NbNi₂Al₅ (I4/mmm, #139) / PBEsol / calculated band gap: 0.00 eV
Ca4PtAu (P4/mmm) / LDA / density of states within about 0.2 eV of the Fermi level: 0.432 states/eV per atom
CaLaPTe (R3m, #160) / HSE06 / lattice constant a: 4.373 Å / lattice constant c: 21.70 Å / density: 4.680 g/cm³ / mean distance to the nearest neighbour: 3.022 Å / shortest distance between two atoms: 2.936 Å
Cu₂Al₃(112̄0) surface (P3̄m1, #164), 6.1 Å film / r2SCAN+D4 (remark: doubtful) / work function: 4.67 eV
Ta₄GaC₃ (P6₃/mmc, #194) / LDA / density of states within about 0.4 eV of the Fermi level: 0.297 states/eV per atom
RhZn, (110) film, about 10 Å thick, with Ag for the outermost Rh / HSE06 / density of states within about 0.2 eV of the Fermi level: 0.334 states/eV per atom
Sc₄FeGa, (010) film, about 12 Å thick (on the ordered crystal's own axes), with Mg for the outermost Sc / PBEsol / mean distance to the nearest neighbour: 2.612 Å / height between the outermost atoms: 9.860 Å / distance from a replaced site to the nearest atom of the rest of the film: 2.664 Å
Cd₄S₃Se (Pm, #6), neutral vacant Cd site (Va_Cd) (site 4 of 4), 32-atom cell / r2SCAN / mean outward shift of the defect site's first shell of neighbours: -0.110 Å / largest shift of a host atom: 0.256 Å
ZrPd₁₄Au (P4/mmm, #123), neutral vacant Pd site (Va_Pd) (site 1 of 5), 32-atom cell / r2SCAN / mean outward shift of the defect site's first shell of neighbours: -0.039 Å / largest shift of a host atom: 0.043 Å
RuCo₂Ni₂Al₅ (Amm2, #38) / PBEsol (remark: without LO-TO splitting) / highest zone-center phonon: 415 cm-1
NaBS₂ (R3̄c, #167), substitutional Pb impurity at the Na site (Pb_Na), 16.7% Pb / LDA (remark: doubtful: the moment doesn't fit the electron count, so bands are partly filled on this k-mesh) / calculated widest gap near the Fermi level: 2.091 eV / calculated gap between filled and empty levels: 0.000 eV
Mg₂Y₃Au₂AgIn (Cm, #8), substitutional Pt impurity at the Au site (Pt_Au), 1 in 6 / r2SCAN+SOC / density of states within about 0.4 eV of the Fermi level: 0.610 states/eV per atom